Calculated properties

| Formula | Space group | Method | Result |
|---|---|---|---|
| triclinic C2 Co1 O6 Sr1 | #2 | r2SCAN+U | net magnetic moment 0.0 μB/atom |
| Ag3HgCl6 | P21/c | r2SCAN+rVV10 | states at the Fermi level 0.55 per eV per atom |
| tetragonal Sn2 Ta1 Ti5 | #115 | r2SCAN | density 7.50 g/cm³ |
| tetragonal Co1 Ni4 Zn3 | #123 | r2SCAN | states at the Fermi level per eV per atom of its element (Co 3d) 0.85; states at the Fermi level per eV per atom of its element (Ni 3d) 0.50; states at the Fermi level per eV per atom of its element (Zn 3d) 0.011 |
| Cs2NiU3O12 | R-3m | r2SCAN+U | formation energy -2.6 eV/atom |
| rhombohedral Mg3 Sn4 | #166 | r2SCAN | width of hyperbolic range 0.00 eV; mean interband ε2 from 800 to 2500 nm 19 |
| tetragonal La2 Ni3 Rh1 Si4 | #115 | r2SCAN | net magnetic moment 0.0 μB/atom |
| tetragonal Ag2 Mg2 Sc5 Zn1 | #127 | r2SCAN | field gradient Vzz (Zn) 0.52 ×10²¹ V/m²; field gradient's asymmetry (Zn) 0.00; quadrupole coupling size (Zn) 1.53 MHz; highest NQR line (Zn) 0.460 MHz |
| tetragonal Ac1 Ba1 Mn1 O4 | #107 | HSE06 | calculated gap of one spin 4.51 eV |
| triclinic C$_{12}$H$_{12}$FN$_5$O$_3$ | #2 | HSE06 | calculated band gap 4.5 eV |
| CeRhSi | Pnma | r2SCAN | electrons per atom (filled shells, Si 3p) 2.6; band centre from the valence band top (filled shells, Si 3p) -3.22 eV |
| orthorhombic Al5 Ca1 Cu2 | #71 | r2SCAN | interband ε2 (0.5 eV) 38; interband ε2 (0.75 eV) 20; interband ε2 (1 eV) 14; interband ε2 (1.25 eV) 23; interband ε2 (1.5 eV) 27; interband ε2 (2 eV) 34 |